First-principles data

The (11-20) surface of MgZn2Se3 in P3m1 (6.1 Å film) was studied in HSE06, where its valence band maximum below the vacuum level equals 6.39 eV.
Ir3NiGe2Si2 in Fmm2 was studied in RPBE, where its density of electronic states g(E) within roughly 0.4 eV on either side of the Fermi level equals 0.483 states/eV per atom.